First-principles data

We ran DFT (r2SCAN) on WMo2Tc [Fm-3m] and found that its formation energy is 0.06 eV/atom.